Computed values

MgSnO2F2 [Pmmm] | r2SCAN, harmonic | 1D u<sub>rms</sub>(Sn) at 298 K (r2SCAN): 0.056 Å